Calculated properties

tetragonal Y₂AgO₂ (space group I4/mmm) | DFT (r2SCAN) | silver electric field gradient (Vzz) 15.7 ×10²¹ V/m² | ηQ(Ag) 0.00 | yttrium electric field gradient (Vzz) 2.63 ×10²¹ V/m² | ηQ(Y) 0.00 | oxygen electric field gradient (Vzz) 1.03 ×10²¹ V/m² | ηQ(O) 0.00
monoclinic CuPuSnS₃ (space group P2₁/m) | DFT (r2SCAN) | effective density of states for holes at room temperature 7.9e+19 cm⁻³ | splitting between the top valence band and the next same-spin band 0.00 eV | magnitude of the VBM offset between spin channels 0.61 eV
orthorhombic CaMgAg₆ (space group Pmm2) | DFT (r2SCAN) | Im ε_inter at ħω = 0.5 eV 113 | Im ε_inter at ħω = 0.75 eV 72 | Im ε_inter at ħω = 1 eV 45 | Im ε_inter at ħω = 1.25 eV 22 | Im ε_inter at ħω = 1.5 eV 12 | Im ε_inter at ħω = 2 eV 5.6
tetragonal Ga₃Sn₅F₁₉ (space group I4cm) | DFT (r2SCAN) | E_f -2.62 eV per atom
orthorhombic Ba₃Pt₂Ga₉ (space group Immm) | DFT (r2SCAN) | ρ × λ (worst axis) 28.8 ×10⁻¹⁶ Ω m²
PbTcO4Cl (space group Pmn21) | r2SCAN shifted to the HSE06 gap | long-wavelength limit of the optical refractive index n∞ 2.23 | optical permittivity ε_opt 4.96 | refractive index at a wavelength of 589 nm 2.33 | long-wavelength refractive-index anisotropy 0.050 | birefringence value (Δn) at λ = 589 nm 0.065 | Abbe no. 16
orthorhombic SrYAuTe₂S (space group Cmcm) | r2SCAN+rVV10 | me* (DOS) 0.82 m0 | conduction band effective density of states Nc at room temperature 1.9e+19 cm⁻³ | CB1–CB2 separation 0.18 eV | effective mass of a hole (m*h) 0.39 m0 | valence band DOS mass 0.53 m0 | effective density of states for holes at room temperature 9.8e+18 cm⁻³
Sc3SeS3 (space group I4132) | DFT (r2SCAN) | 3d-projected local density of states at the Fermi level per eV per scandium atom 0.76 | 4p-projected local density of states at the Fermi level per eV per selenium atom 0.044 | 3p-projected local density of states at the Fermi level per eV per sulfur atom 0.067
Nb4VW3 (space group Pmmm) | DFT (r2SCAN) | magnetic moment per atom 0.00 μ_B/atom
SrAgTeI (space group R-3m) | r2SCAN+rVV10 shifted to the HSE06 gap | long-wavelength limit of the optical refractive index n∞ 2.34 | optical permittivity ε_opt 5.48 | refractive index at a wavelength of 589 nm 2.53 | long-wavelength refractive-index anisotropy 0.033 | birefringence value (Δn) at λ = 589 nm 0.071 | direct optical absorption onset E_onset at 1 μm⁻¹ 2.63 eV
rhombohedral ScGa₃ (space group R3̄m) | DFT (r2SCAN) | 3d-projected local density of states at the Fermi level per eV per scandium atom 0.40 | 4s-projected local density of states at the Fermi level per eV per gallium atom 0.045 | 4p-projected local density of states at the Fermi level per eV per gallium atom 0.16
Cs2KIrF6 (space group Fm-3m) | hybrid DFT (HSE06) | calculated E_gap 4.70 eV
K5H3F2 (space group C2/m) | DFT (r2SCAN) | average atomic basin volume of potassium from Bader analysis 22.1 Å3 | average atomic basin volume of hydrogen from Bader analysis 19.5 Å3 | average atomic basin volume of fluorine from Bader analysis 19.1 Å3
monoclinic K₂Zn₃Cl₈ (space group C2/m) | hybrid DFT (HSE06) | calculated smallest direct gap 5.71 eV | calculated Eg^SOC 5.68 eV
monoclinic C₃H₄BrCdN₃S (space group P2₁/c) | r2SCAN+rVV10 | occupation n_4d per Cd atom 10 | centre of gravity of the occupied Cd 4d states with respect to the top of the valence band -7.33 eV | occupation n_2p per C atom 2.6 | centre of gravity of the occupied C 2p states with respect to the top of the valence band -5.80 eV | occupation n_2p per N atom 3.3 | centre of gravity of the occupied N 2p states with respect to the top of the valence band -5.27 eV
TiRuPtCu (space group Pmmm) | DFT (r2SCAN) | interband ε2 averaged over 800–2500 nm 34
monoclinic La₈RuGe₂ (space group C2/m) | DFT (r2SCAN) | average atomic basin volume of lanthanum from Bader analysis 30.4 Å3 | average atomic basin volume of ruthenium from Bader analysis 33.3 Å3 | average atomic basin volume of germanium from Bader analysis 34.2 Å3
TiWC (space group P21/c) | DFT (r2SCAN) | dNN(W–C) 2.10 Å | dNN(Ti–C) 2.11 Å
hexagonal Tb₃Mn₃Ga₂Si (space group P6̄2m) | DFT (r2SCAN) | ħω_p 1.66 eV | √⟨v_F²⟩ 2.06 ×10⁵ m/s | ρ·λ 43.8 ×10⁻¹⁶ Ω m² | minimum plasma energy ħω_p 0.87 eV | ωp,max 2.59 eV | resistivity scaling figure of merit ρλ for the best axis 20.0 ×10⁻¹⁶ Ω m²
tetragonal Ba₂PdGa₃Sn₄ (space group P4̄m2) | DFT (r2SCAN) | ρ × λ (worst axis) 96.2 ×10⁻¹⁶ Ω m²
hexagonal Dy₂Co₇B₃ (space group P6/mmm) | DFT (r2SCAN) (remark: 4f moments left out) | logarithmic volume derivative of the magnetic moment 1.10 | K 193 GPa
Sr2IrGa2 (space group C2/m) | DFT (r2SCAN) | second-order elastic constant C44 28.0 GPa | second-order elastic constant C55 26.6 GPa | second-order elastic constant C66 21.1 GPa | second-order elastic constant C15 0.5 GPa | second-order elastic constant C25 8.6 GPa | second-order elastic constant C35 0.1 GPa
rhombohedral YCu₂Au₄Al (space group R3̄m) | DFT (r2SCAN) | absorption cross section per unit volume of a small sphere in water from 400 to 700 nm 22 μm²/μm³ | absorption cross section per unit volume of a small sphere in water from 700 to 1350 nm 2.9 μm²/μm³
Eu3Pt2 (space group R-3) | DFT (r2SCAN) | magnetic moment per atom 4.26 μ_B/atom